With DFT (LDA), we obtain for InAl<sub>3</sub>P<sub>4</sub> [R3m] a hole mass (harmonic mean over directions) of 0.329 m_e. With DFT (r2SCAN), we obtain for InAl<sub>3</sub>As<sub>4</sub> [P-43m] a hole mass (harmonic mean over directions) of 0.249 m_e. With DFT (LDA), we obtain for fluorite calcium difluoride a hole mass (harmonic mean over directions) of 1.886 m_e. With DFT (LDA), we obtain for InGa<sub>2</sub>PAs<sub>2</sub> [I-4m2] a hole mass (harmonic mean over directions) of 0.063 m_e. Calculations on antifluorite Rb2Se [Fm-3m] (+2.4% biaxial strain in the (001) plane) with DFT-PBEsol (remark: doubtful) yield a hole mass (harmonic mean over directions) of 2.317 m_e. With DFT-PBEsol, we obtain for cubic caesium silver antimony chloride (at 4 GPa) a hole mass (harmonic mean over directions) of 0.306 m_e. Calculations on half-Heusler ScNiSb (+1% biaxial strain in the (111) plane) with DFT-PBEsol (remark: doubtful: the gap is so narrow that the bands may be inverted) yield a hole mass (harmonic mean over directions) of 0.356 m_e. With DFT (LDA), we obtain for CsO3Cl [R3m] (on the lattice of RbO3Cl) a hole mass (harmonic mean over directions) of 1.744 m_e. Calculations on NaYSe<sub>2</sub> [R-3m] with rSCAN yield a hole mass (harmonic mean over directions) of 0.463 m_e. With DFT (r2SCAN), we obtain for w-boron nitride (at 2.5 GPa) a hole mass (harmonic mean over directions) of 0.664 m_e. Calculations on HgBe<sub>2</sub>S<sub>3</sub> [P3m1] with DFT (LDA) yield a hole mass (harmonic mean over directions) of 0.517 m_e. Calculations on beta-cristobalite-type germanium oxide [I-42d] with DFT-PBEsol (remark: doubtful) yield a hole mass (harmonic mean over directions) of 2.813 m_e.